First-principles data

r2SCAN, of the electrons alone, at long wavelengths predicts that LiBC$_{4}$N$_{4}$ in No. 215 has an optical birefringence of 0.000 and a refractive index of 1.462.
r2SCANh, of the electrons alone, at long wavelengths gives half-Heusler BeLiAs an optical birefringence of 0.000 and a refractive index of 2.799.
r2SCAN, of the electrons alone, at long wavelengths predicts that alpha-TaO$_{5}$P has an optical birefringence of 0.053 and a refractive index of 1.928.
B3LYP, of the electrons alone, at long wavelengths gives B4 ZnO an optical birefringence of 0.011 and a refractive index of 1.957. Experimentally, it has a size of the birefringence of 0.016 (zincite, at 589 nm, natural crystal, 99.63% ZnO) and a refractive index of 2.013 (zincite, at 589 nm).
PBE0, of the electrons alone, at long wavelengths predicts that ZrGeO$_{4}$ in No. 88 has an optical birefringence of 0.052 and a refractive index of 2.061.
r2SCANh, of the electrons alone, at long wavelengths gives K2TeO3 in P-3 an optical birefringence of 0.056 and a refractive index of 1.627.
r2SCAN, of the electrons alone, at long wavelengths predicts that α-TiY$_{2}$O$_{5}$ has an optical birefringence of 0.046 and a refractive index of 2.034.
r2SCANh, of the electrons alone, at long wavelengths predicts that MgLi$_{2}$GeO$_{4}$ in No. 31 has an optical birefringence of 0.029 and a refractive index of 1.653.